Calculated properties

With r²SCAN, we obtain for Hf3Te (I-4) a formation energy from the elements of -0.40 eV atom⁻¹.
With r²SCAN, we obtain for Hf8C2N3 (C2/m) a formation energy from the elements of -1.21 eV atom⁻¹.
With r²SCAN, we obtain for YPdAu2 (Pmmn, orthorhombic) a formation energy from the elements of -0.81 eV atom⁻¹.
Calculations on Er4Ni15BeIn4 (R3m, rhombohedral) (treated as non-magnetic) with r²SCAN yield a formation energy from the elements of -0.40 eV atom⁻¹.